DFT results

We ran r²SCAN on K2NpPuO6 (Fm-3m) and found that its electron effective mass is 3.80 m_e.
When CsZnGaF6 (Imma) is calculated with r²SCAN, the electron effective mass is 0.49 m_e.
We ran r²SCAN on Rb5ErMo4O16 (P2/c) and found that its electron effective mass is 19.00 m_e.
When KYCl4 (P2/c) is calculated with r2SCAN+rVV10, the electron effective mass is 5.80 m_e.
We ran r2SCAN+U on Mn5Cr4O12 (P-1) and found that its electron effective mass is 8.80 m_e.
When Bi4GeSe7 (P-3m1) is calculated with r2SCAN+rVV10, the electron effective mass is 0.20 m_e.
We ran r2SCAN+U on Sr2Ca6Mn7TiO24 (P1) and found that its electron effective mass is 0.63 m_e.
When C12H18ClNO2 (P21) is calculated with r2SCAN+rVV10, the electron effective mass is 2.30 m_e.
We ran r²SCAN on CsInSiO4 (Imm2) and found that its electron effective mass is 0.50 m_e.
When C11H11BF2O3S (P-1) is calculated with r2SCAN+rVV10, the electron effective mass is 4.30 m_e.
When K2Li3F5 (Amm2) is calculated with r²SCAN, the electron effective mass is 0.75 m_e.
We ran r²SCAN on Cs2TiOF4 (Cmcm) and found that its electron effective mass is 18.00 m_e.
We ran r2SCAN+U on In3UCl7 (Cm) and found that its electron effective mass is 6.20 m_e.
We ran r2SCAN+rVV10 on SrCuTaS4 (P21/m) and found that its electron effective mass is 2.00 m_e.
We ran r2SCAN+U+rVV10 on CsInVBr6 (P312) and found that its electron effective mass is 1.00 m_e.
We ran r2SCAN+U on bismuth chromite (BiCrO3) (R3m) and found that its electron effective mass is 0.39 m_e.
We ran r2SCAN+U on Zn2Fe3VO8 (C2/m) and found that its electron effective mass is 2.70 m_e.
When La2ThPN5 (I4/mcm) is calculated with r²SCAN, the electron effective mass is 1.30 m_e.
We ran r²SCAN on Sr4CaCr2O6S2 (P-4m2) and found that its electron effective mass is 2.50 m_e.
When Ni9O10 (P-1) is calculated with r2SCAN+U, the electron effective mass is 2.90 m_e.
When NaInF3 (C2/m) is calculated with r²SCAN, the electron effective mass is 0.62 m_e.
When NiRhRuO6 (P-31c) is calculated with r2SCAN+U, the electron effective mass is 3.40 m_e.
When Ba(XeF2)5(AsF6)2 (Fmmm) is calculated with r²SCAN, the electron effective mass is 1.70 m_e.
We ran r²SCAN on Cu3OF5 (Pc) and found that its electron effective mass is 2.90 m_e.
When Tl3WF7 (R3m) is calculated with r2SCAN+U, the electron effective mass is 0.81 m_e.
When chalcopyrite CuBSe2 is calculated with r²SCAN, the electron effective mass is 0.44 m_e.
We ran r2SCAN+rVV10 on MgGa2SnAs4 (I-42m) and found that its electron effective mass is 0.07 m_e.
We ran r2SCAN+rVV10 on Pb(SH)Br (C2/m) and found that its electron effective mass is 0.54 m_e.
We ran r2SCAN+rVV10 on Cs2PdBr3Cl (Amm2) and found that its electron effective mass is 1.20 m_e.
When uranyl dichloride (UO2Cl2) (Pnma) is calculated with r²SCAN, the electron effective mass is 23.00 m_e.
We ran r²SCAN on BaNpMoO6 (P312) and found that its electron effective mass is 8.20 m_e.
We ran r²SCAN on rubidium bichromate (Rb2Cr2O7) (P-1) and found that its electron effective mass is 15.00 m_e.